First-principles data

According to r2SCAN-D4//ωB97X-D3(BJ), the gas-phase ion-pair formation e⁻ + GaH(NMe2) → Ga(NMe2)⁺ + H⁻ + e⁻ (remark: not checked against measurements) has a thermochemical reaction threshold ΔE(0 K) of 8.10 eV.

At the B2GP-PLYP-D3(BJ)//ωB97X-D3(BJ) level, the gas-phase ion-pair formation e⁻ + Nb(NtBu)Cl3 → Nb(NtBu)Cl2⁺ + Cl⁻ + e⁻ (remark: not checked against measurements) shows a thermochemical reaction threshold ΔE(0 K) of 8.61 eV.